DFT results

SnIn4Se7 (space group #164)
functional: rev-vdW-DF2
avg. NN distance r_NN: 2.778 Å
unit cell dimension a: 4.037 Å
mean distance between the indium site and the 6 closest atoms: 2.833 Å

orthorhombic PbCl2, +0.75% [010]/[100] shear strain
functional: r2SCAN
avg. NN distance r_NN: 2.851 Å
shortest Pb–X distance (X in the first shell): 2.829 Å
first-shell Pb bond distance (max.): 3.136 Å

Zr4PtCu (space group #97), (100) biaxial strain, ε_∥ = +2%, ε_⊥ = 0
functional: r2SCAN
avg. NN distance r_NN: 2.803 Å
shortest Cu–X distance (X in the first shell): 2.695 Å
first-shell Cu bond distance (max.): 2.886 Å

NiBiF5 (space group #15), 90° spiral spin structure
functional: PBEsol
avg. NN distance r_NN: 2.015 Å